Computed values

| Formula | Space group | Theory | Result |
|---|---|---|---|
| hexagonal ZnIn5 | No. 187 | r²SCAN | imaginary part of the dielectric constant due to interband transitions at 3 eV 2.9; imaginary part of the dielectric constant due to interband transitions at 5 eV 0.77 |
| orthorhombic CsPd2Cl5 | No. 62 | r²SCAN+rVV10 | elastic stiffness C11 23.4 GPa; elastic stiffness C12 11.5 GPa; elastic stiffness C13 16.6 GPa; elastic stiffness C22 27.7 GPa; elastic stiffness C23 16.1 GPa; elastic stiffness C33 18.1 GPa |
| orthorhombic Eu2Si5N8 | No. 31 | r²SCAN | electron band mass 1.30 m0 |
| trigonal LiV2Br6 | No. 162 | HSE06 | computed lowest direct bandgap 1.04 eV |